* RaSr₂O₃ in P3̄m1: hybrid DFT (HSE06) computed minimum vertical gap between the valence and conduction bands 4.00 eV, bandgap calculated with spin–orbit coupling (SOC) 3.88 eV, computed minimum vertical band gap in the presence of SOC 3.88 eV